Calculated properties

orthorhombic sodium aurate in Cmcm
functional: r2SCAN with spin–orbit coupling
undoped Seebeck coefficient (a, 900 K): 104 μV/K
undoped Seebeck coefficient (b, 900 K): -824 μV/K
undoped Seebeck coefficient (c, 900 K): -415 μV/K